First-principles data

With r2SCAN, we obtain for an O atom (neighbours Zn at 2.04 Å (which has 4 O), Zn at 2.09 Å (4 O), Zn at 2.09 Å (4 O), In at 2.18 Å (5 O); 2.44 Å from the defect) at interstitial H (charge 0; as H on metal; nearest metals Zn at 1.7 Å, In at 2.2 Å, Zn at 2.5 Å, Ga at 2.8 Å and In at 3.1 Å) in amorphous InGaZnO4 of low density (5.24 g/cm³) (remark: a learned potential made the glass; the structure isn't a minimum in HSE06; this form is never the stable one in HSE06) a s-orbital spin population in the atom's PAW sphere of 0.005 electrons and an on-site p spin magnetisation within the PAW radius of 0.131 electrons.